Simulation summary

formula	symmetry	system	method	remark	principal ²⁷Al hyperfine coupling of smallest magnitude [MHz]	intermediate-magnitude principal component of A(²⁷Al) [MHz]	largest-magnitude principal value of the ²⁷Al hyperfine tensor [MHz]
alpha-Al₂O₃	R-3c, rhombohedral	C–Ge complex (C_O–Ge_Al), charge +1, spin 1, about C1 symmetry, nucleus: Al with 5 O at 1.79 to 1.99 Å and 1 C at 2.19 Å, 2.19 Å from the atom with the most spin	hybrid DFT (HSE06)	the isotropic part lacks core polarization	13.4	13.5	30.6
aluminum nitride (AlN)	-	Ag at the Al position, charge -1, spin 1/2, about C3v symmetry, nucleus: Al with 4 N at 1.89 to 1.91 Å, 7.09 Å from the atom with the most spin	hybrid DFT (HSE06)	the isotropic part lacks core polarization	5.79	5.79	8.84